Nb3Si2 (No. 127) by PET-OMat-S (machine-learned potential) -> incompressibility 187 GPa
TiCoCu (No. 107) by DFT (PBEsol) -> N(E) within ~0.2 eV of EF 0.806 states/eV per atom, average Fermi velocity 2.003 10⁵ m/s, spin polarization around the Fermi energy -11.12 %, max. atomic spin moment ms 0.416 Bohr magnetons, energy difference ΔE with respect to the Cmcm phase 66.01 meV per atom
SeOCl2 (No. 29) by SevenNet-0+D3(BJ) (machine-learned potential) -> formation energy -0.63 eV per atom
Cd6MgZnS6Se2 (No. 42), (010) biaxial strain, ε∥ = +3.6%, ε⊥ = 0 by DFT (r2SCAN) (remark: doubtful) -> ΔE vs. the undeformed cell 24.22 meV per atom
C5H3IN2O2 (No. 1), at 4 GPa by HSE06+D3 -> cell parameter a 3.756 Å, lattice constant b 6.002 Å, c 6.635 Å, volumetric mass density 2.955 g/cm³, average nearest-neighbour interatomic distance 1.251 Å, average distance from the I site to the atoms in its nearest-neighbour shell 2.060 Å
FeCoSi (No. 194) by DFT (r2SCAN) (remark: doubtful) -> incompressibility 204 GPa
CuAgZnBr4 (No. 1), P1 atomic arrangement with 67% mixed pairs by DFT (PBEsol) -> formation energy -0.62 eV per atom
PtNi3Ge4 (No. 6) by MACE-MPA-0 (machine-learned potential) (remark: without LO-TO splitting) -> top zone-centre optical mode 256 cm⁻¹
GaAl6P4As3 (No. 160) by PET-MAD-S 1.6 (machine-learned potential) -> incompressibility 74 GPa
Ag2HgSiSeTe3 (No. 8) by DFT (r2SCAN) (remark: without LO-TO splitting) -> top zone-centre optical mode 408 cm⁻¹
MoN (Pnma) by SevenNet-0 (machine-learned potential) -> formation energy -0.48 eV per atom [measured: MoN (phase not stated): formation enthalpy -70 kJ/mol]
Zr3Bi2As (Cmcm) by DFT (r2SCAN) -> incompressibility 102 GPa
vacancy-ordered double perovskite rubidium hexachloroplatinate, +1% biaxial strain parallel to (001) by r2SCAN+D3(BJ)-ATM (remark: doubtful) -> hole effective mass mh* harmonically averaged over directions 2.687 m₀
CuAg7 (No. 225), (100) biaxial strain, ε∥ = +2%, ε⊥ = 0 by GFN1-xTB (tight binding) -> ΔE vs. the undeformed cell 9.947 meV per atom, average in-plane stress (tensile positive) 4.111 GPa
Be2Hg3SSe4 (No. 160) by hybrid DFT (HSE06) -> calculated Eg (direct) 0.732 eV
Al2Ga2P3As (No. 156) by hybrid DFT (HSE06) -> calculated Eg (direct) 2.253 eV, median photon energy of the optical transitions 5.425 eV
SnPSe (No. 52) by rev-vdW-DF2 -> electron effective mass 0.45 m₀
FePbGe (No. 46) by DFT (r2SCAN) -> cell parameter a 5.246 Å, lattice constant b 6.634 Å, c 6.520 Å, volumetric mass density 9.826 g/cm³, average nearest-neighbour interatomic distance 2.700 Å
Hf3Mn4Al (No. 166) by rev-vdW-DF2 -> N(E) within ~0.2 eV of EF 0.996 states/eV per atom, spin polarization around the Fermi energy -81.83 %, max. atomic spin moment ms 1.929 Bohr magnetons
B2 CoFe (No. 221), +3% biaxial strain parallel to (110) by DFT-LDA -> orbital moment of the most magnetic element 0.054 Bohr magnetons, ΔE vs. the undeformed cell 23.76 meV per atom, average in-plane stress (tensile positive) 11.26 GPa
SbCl5 (P63/mmc), at 1.5 GPa by rev-vdW-DF2 -> electron effective mass 0.30 m₀
PdCo2Sn4 (No. 12), (100) biaxial strain, ε∥ = +1.6%, ε⊥ = 0 by hybrid DFT (HSE06) -> N(E) within ~0.2 eV of EF 0.381 states/eV per atom
VGaF3 (Pm-3m), -2% biaxial strain in the (001) plane by r2SCAN+rVV10 -> max. atomic spin moment ms 2.321 Bohr magnetons, ΔE vs. the undeformed cell 7.473 meV per atom, average in-plane stress (tensile positive) -4.547 GPa
Sc2GeAt2 (No. 166) by rev-vdW-DF2 -> average volume per atom 29.5 Å³/atom